Simulation summary

## diamond cubic Si, (Ge_Si + Te_Si) complex, charge +1, spin 1/2, about C3v symmetry, nucleus: Si with 4 Si at 2.35 to 2.36 Å, 8.17 Å from the atom with the most spin, mean of 6 alike
DD-PBE0 on HSE06 geometries results
remark: probably depends on the cell's size; sensitive to the k-mesh
net spin on the atom (in its Voronoi cell): 0.005 electrons

## As vacancy near the Al2O3/In0.5Ga0.5As(001) interface with As termination, 3.8 Å into the In0.5Ga0.5As from interface 1, the upper As-terminated (001) face of In0.5Ga0.5As against Al2O3, at a site bonded to 2 Ga + 2 In
HSE results
remark: one site in one model
net spin moment (charge state -2): 1 μB
shortest distance across the vacancy, Ga-In (charge state -2): 2.68 Å
largest Hirshfeld spin of one atom, on Ga (charge state -2): 0.23 μB

## bare Ag(111), ordered monolayer of the sulfonic acid C6H6O3S (R-SO3H → RSO3* + ½ H2, R = phenyl), 3.47 molecules per nm², 1 per cell
rev-vdW-DF2 results
remark: this kind of calculation missed its lab check; such tilts were far too large
tilt of the tails from the surface normal: 2 degrees

## amorphous Nb2O5 network, reaction Nb-O + H2S → Nb-SH + H-O of one molecule with one Nb-O bond, at one 1.94 Å bond picked as typical, with the attacked Nb bonded to 7 O, and the leaving O to 2 Nb at an angle of 166° to the bond
rev-vdW-DF2 on r²SCAN+rVV10 geometries results
remark: the same calculation in r2SCAN+rVV10 missed its lab check on reaction energies; a learned potential made the glass; other bonds change too; the search is unsure in glasses with a metal; the attacked bond doesn't fully break
reaction energy (from the free gas and the empty glass, negative if favourable): 0.28 eV

## NH2 on Rh(111) with 11.9 preadsorbed O atoms per nm², 1.01 nm² cell
rev-vdW-DF2 results
shortest bond from adsorbate N to surface Rh: 2.04 Å
N-H bond length within the adsorbate: 1.03 Å

## β-phase Si3N4 (0001) surface with areal densities of 6.0 NH2/nm² and 6.0 NH/nm², band of the wag of NH2 bonded to Mo (one mode per cell) at the reacting site after the step N-MoCl4* + NH3 → N-MoCl3(NH2)* + HCl (earlier: MoCl5 binds at N-H and loses Cl as HCl; one surface proton had also moved), 1.5 nm² cell
GGA-PBEsol results
remark: not checked against measurements; the product may have lower forms; less sure, as it couples to atoms that were held
infrared intensity (per cell, field normal to the surface): 9.6 km/mol

## a parallel bilayer of MgCl2 on PtSe2 in AbC AbC stacking, sites lettered from the bottom, anions in capitals, strained to a common lattice
rev-vdW-DF2 results
remark: not checked against measurements
valence band maximum relative to the vacuum above: -5.577 eV
conduction band minimum relative to the vacuum above: -4.292 eV

## low-cristobalite SiO2(101) (NH2 coverage: 4.9 nm⁻²), band of the Si-N stretch of NH2 bonded to Hf and Si (2 modes per cell) at the reacting site after the step N-H* + HfCl4 → N-HfCl3* + HCl, 1.6 nm² cell
GGA-PBEsol results
remark: not checked against measurements; one of several forms of this termination; the product may have lower forms
infrared intensity (per cell, field normal to the surface): 39 km/mol

## ScF3 (bulk) (space group Pm-3m), etch reaction ScF3(s) + 3 CH3SH(g) → Sc(SCH3)3(g) + 3 HF(g)
ωB97M-V//r²SCAN+rVV10 results
remark: only r2SCAN+rVV10 has a lab check's verdict
overall reaction energy per atom removed: 6.73 eV

## an O vacancy with added H near the interface of Al2O3 on Ga-terminated GaAs(001), 0.1 Å into the amorphous Al2O3 from interface 1, the upper cation-terminated (001) face of GaAs against Al2O3
HSE results
remark: one site in one model; includes a wider rearrangement of the stack; a lower structure may be missing; its depth differs with its charge; not checked against measurements
passivation reaction energy (negative if exothermic) exchanging atoms with H2 molecules (Fermi level at mid-gap of GaAs): 0.25 eV

## OH-terminated α-Al2O3(0001) with 15.3 bridging OH nm⁻², band of the bend of OH bonded to two Al and Mo (2 modes per cell) at the reacting site after the step O-H* + O-MoF5* → (O)2MoF4* + HF (earlier: MoF6 binds at O-H and loses F as HF), 1.4 nm² cell
r²SCAN+rVV10 results
remark: the product may have lower forms; less sure, as it couples to atoms that were held
share of the named motion in the band: 33 %

## NbB2 (space group P6/mmm), Cr migration by the vacancy mechanism, on Nb's site, paired with a vacancy of Nb
r²SCAN results
Bader charge of Cr (at the transition state): 0.88 e
magnetic moment of Cr (at the transition state): 1.97 μB
relaxation volume (at the transition state): -0.5 Å³
shortest Cr-B distance (at the transition state): 2.20 Å
shortest Cr-Nb distance (at the transition state): 2.50 Å

## N2O(ad) → NO(ad) + N(ad) on Cp/Ir(111) (Cp precoverage 1.9 × 10¹⁴ cm⁻²), 1.61 nm² cell
rev-vdW-DF2 results
remark: this method missed its lab check on clean surfaces' barriers; the layer rearranges into a lower form than its reference; the layer has a lower arrangement that the search missed; the barrier may be too high, as the path starts above the reactants' lowest state; counts from the reactant's rearranged layer; the top may be too high, as its layer is in a higher form than the reactant's
activation barrier from the adsorbed reactant: 0.68 eV

## gaseous ZrCl3(dmae), name: trichloro(2-dimethylaminoethoxo)zirconium
binary-encounter-Bethe (BEB) theory on G0W0 levels//ωB97X-D3(BJ) results
remark: not checked against measurements
total electron-impact ionization cross section at 12 eV: 0.574 Å²
total electron-impact ionization cross section at 15 eV: 4.03 Å²
total electron-impact ionization cross section at 20 eV: 10.6 Å²
total electron-impact ionization cross section at 30 eV: 20.1 Å²
total electron-impact ionization cross section at 50 eV: 27.8 Å²
total electron-impact ionization cross section at 70 eV: 29.5 Å²

## substoichiometric polar Pca2_1 Hf0.5Zr0.5O2 with uncompensated oxygen vacancies occupying 3.12% of the O sublattice, (001) film at -2% biaxial strain, one quasi-random Hf16Zr16O62 cell, uniform polarization reversal with the polar and spacer layers swapping roles
r²SCAN+rVV10 results
remark: not checked against measurements
energy of the reversed state relative to the start, with the dopants left in place: 11.4 meV per formula unit
spontaneous polarization (half the charge switched along c): 60.9 μC/cm²

## bulk GaSb (F-43m) in which 3.12% of the antimony sites are occupied by silicon (impurity density 5.5×10²⁰ cm⁻³), periodic array of neutral dopants, at the undoped r2SCAN+rVV10 lattice
r²SCAN results
remark: not checked against measurements
change from spin-orbit coupling in the Fermi level's depth in the band (undoped host with as many holes in rigid bands): 0.173 eV